{"compound": "a-Al2O3/a-InGa3Zn2O8 stack", "system": "Ga atom (bonded to 4 O at 1.80 to 1.87 Å; 2.0 Å from the defect's centre; 5.2 Å into the amorphous InGa3Zn2O8 from the interface) at an O vacancy (charge +2; 6.5 Å into the amorphous InGa3Zn2O8 from the interface) in a stack", "method": "HSE06", "remark": "one small model of the interface; includes a wider rearrangement of the stack; atoms move off their sites", "ground-state IAO charge of Ga [e]": 1.08}